Simulation summary

compound & space group & system & method & remark & result & observed \\
\hline
MnPd2Sn & Fm-3m & - & r2SCAN & - & magnetic moment 1.09 μB per atom & saturation moment per atom = 1.06 μB (L2_1) \\
lithium niobite (LiNbO$_{2}$) & - & - & LDA & - & calculated band gap 1.63 eV & - \\
CsRb$_{2}$At$_{3}$ & P$\bar{3}$m1 & biaxially strained by +1% in the (0001) plane & LDA (VWN) & - & calculated smallest direct gap 2.729 eV & - \\
In4GaPAs4 & Imm2 & -1.6% uniaxial strain along [010] & PET-OMat-S (machine-learned potential) & - & volume 27.5 Å³ per atom & - \\
Ti3AuN & Pm-3m & - & LDA & without LO-TO splitting & highest zone-center phonon 689 cm⁻¹ & - \\
CsRb3Au2Bi2 & Pm & - & PBEsol & - & elastic Debye temperature 90.26 K & - \\
CaCuAl$_{6}$ & P4/mmm & - & GAM & - & formation energy 0.33 eV per atom & - \\
BaHfP$_{2}$ & C2/m & - & HSE06 & - & density of states within about 0.4 eV of the Fermi level 0.098 states/eV per atom & - \\
AlCdPt$_{2}$In$_{2}$ & P$\bar{4}$m2 & - & PBEsol & without LO-TO splitting & highest zone-center phonon 231 cm⁻¹ & - \\
RbCdSb & P6$_{3}$/mmc & - & MACE-MPA-0+D3(BJ) (machine-learned potential) & without LO-TO splitting & highest zone-center phonon 161 cm⁻¹ & - \\
Tl$_{2}$MgF$_{4}$ & I4/mmm & - & HSEsol & - & elastic constant C44 -0.94 GPa & - \\
NaCuC$_{2}$ & P4/mmm & biaxially strained by -2% in the (110) plane & r²SCAN+D4 & - & energy relative to the unstrained cell 11.57 meV/atom; mean in-plane stress, positive in tension -5.805 GPa & - \\
Cu$_{2}$ZnBr$_{4}$ & P$\bar{4}$2m & - & PET-OMAD-S (machine-learned potential) & - & volume 24.3 Å³ per atom & - \\
In$_{4}$PAs$_{2}$Sb & P$\bar{4}$m2 & - & LDA & - & lowest optical phonon at the zone centre (negative if imaginary) 38.08 cm⁻¹ & - \\
Hf5BN4 & I4/m & at 6 GPa & r²SCAN+rVV10+SOC & - & volume 11.7 Å³ per atom & - \\
SnSb$_{3}$ & Pmm2 & - & PBEsol & - & volume 28.5 Å³ per atom & - \\